Simulation summary

TASK run on Cs2KRhCl6 in Fm-3m finished: hole mass (harmonic mean over directions) = 4.975 m_e
DFT-PBEsol run on Bi2In2S3O3 in P1 finished: hole mass (harmonic mean over directions) = 1.077 m_e, shear modulus (Hill average) = 20.91 GPa, Young's modulus (Hill average) = 56.65 GPa, highest zone-centre vibration of the computed cell = 509.3 cm⁻¹, energy of mixing from BiInO3 and BiInS3 in the R-3 structure = 85.85 meV/atom, Poisson's ratio (Hill average) = 0.354
r2SCAN+D3(BJ)-ATM run on Cs2Rb2NaLi3S4 in Fmm2 finished: hole mass (harmonic mean over directions) = 1.254 m_e
TASK run on ScGa2N3 in Imm2 (remark: doubtful) finished: hole mass (harmonic mean over directions) = 1.840 m_e
DFT (LDA) run on Cs2CoS2F in P-3m1 finished: hole mass (harmonic mean over directions) = 2.274 m_e
DFT (LDA) run on AgLiSn2Br6 in R3 finished: hole mass (harmonic mean over directions) = 2.497 m_e
DFT-PBEsol run on Cs3TaTe2Po2 in Fmm2 finished: hole mass (harmonic mean over directions) = 0.921 m_e
OFR2 run on CsSbTe2 in R3m (remark: doubtful) finished: hole mass (harmonic mean over directions) = 1.415 m_e
DFT-r2SCAN run on Cu2ZnBr4 in I-42m finished: hole mass (harmonic mean over directions) = 1.185 m_e
DFT-HSE06 run on GaZrCN in R3m (remark: doubtful) finished: hole mass (harmonic mean over directions) = 0.313 m_e
DFT (LDA) run on SrNaN in I4mm finished: hole mass (harmonic mean over directions) = 0.622 m_e
DFT-PBEsol run on HgGaAlTe3Se in P1 finished: hole mass (harmonic mean over directions) = 0.235 m_e, shear modulus (Hill average) = 17.71 GPa, Young's modulus (Hill average) = 44.71 GPa, highest zone-centre vibration of the computed cell = 340.9 cm⁻¹, energy of mixing from HgGaAlTe4 and HgGaAlSe4 in the I-4 structure = 6.645 meV/atom, Poisson's ratio (Hill average) = 0.262
DFT-r2SCAN run on InAl5P6 in R3 finished: hole mass (harmonic mean over directions) = 0.428 m_e
DFT-r2SCAN run on In2Ga2AlAs3P2 in Cm finished: hole mass (harmonic mean over directions) = 0.173 m_e, highest zone-centre vibration of the computed cell = 404.3 cm⁻¹, energy of mixing from In2Ga2AlP5 and In2Ga2AlAs5 in the Imm2 structure = 6.650 meV/atom
DFT (LDA) run on NaCaAsO4 in I-4 finished: hole mass (harmonic mean over directions) = 8.063 m_e
DFT (LDA) run on CaB2SiO6 in R-3 finished: hole mass (harmonic mean over directions) = 2.534 m_e
DFT-PBEsol run on ordered Sr0.5Ca0.5SO4 in R-3 finished: hole mass (harmonic mean over directions) = 2.736 m_e, shear modulus (Hill average) = 26.32 GPa, Young's modulus (Hill average) = 68.29 GPa, elastic constant C11 = 95.31 GPa, elastic constant C12 = 49.19 GPa
r2SCAN+D3(BJ) run on Ba3SrO8 in Immm finished: hole mass (harmonic mean over directions) = 2.849 m_e
optB88-vdW run on ordered Ba0.5Sr2.5SiO5 in Fmm2 (remark: doubtful) finished: hole mass (harmonic mean over directions) = 1.276 m_e
DFT-PBEsol run on Rb2Cs2OBr2 in I4/mmm (remark: doubtful) finished: hole mass (harmonic mean over directions) = 0.878 m_e
DFT (LDA) run on In4S4TeSe in Imm2 (remark: doubtful) finished: hole mass (harmonic mean over directions) = 2.754 m_e
HISS run on RbLiMg3O4 in Cm (remark: doubtful) finished: hole mass (harmonic mean over directions) = 1.912 m_e
mTASK run on ScIn2N3 in Immm finished: hole mass (harmonic mean over directions) = 0.435 m_e
DFT-PBEsol run on MgGa2GeN4 in I-42m finished: hole mass (harmonic mean over directions) = 0.491 m_e, shear modulus (Hill average) = 92.82 GPa, Young's modulus (Hill average) = 236.2 GPa, elastic constant C11 = 251.9 GPa, elastic constant C12 = 128.3 GPa
DFT-r2SCAN run on Pb4CdSnSe6 in P-3m1 finished: hole mass (harmonic mean over directions) = 0.194 m_e
DFT-r2SCAN run on NbVO5 in Ama2 (remark: doubtful) finished: hole mass (harmonic mean over directions) = 3.275 m_e
BLYP run on KIrSe2 in R3m finished: hole mass (harmonic mean over directions) = 1.031 m_e
optB88-vdW run on Sr2Ca2Pb2P2BiSb in Cm (remark: doubtful) finished: hole mass (harmonic mean over directions) = 0.897 m_e
DFT-r2SCAN run on MgH4O2I2 in C2/m finished: hole mass (harmonic mean over directions) = 0.974 m_e
DFT-PBEsol run on Ge3Se5O in P1 finished: hole mass (harmonic mean over directions) = 0.876 m_e, shear modulus (Hill average) = 15.03 GPa, Young's modulus (Hill average) = 37.53 GPa, highest zone-centre vibration of the computed cell = 725.4 cm⁻¹, energy of mixing from GeO2 and GeSe2 in the P3121 structure = 38.52 meV/atom, Poisson's ratio (Hill average) = 0.249
mBJ run on ScSnIO6 in P312 (remark: doubtful) finished: hole mass (harmonic mean over directions) = 0.656 m_e
SCAN run on BaSrCdB2O6 in Cm (remark: doubtful) finished: hole mass (harmonic mean over directions) = 1.460 m_e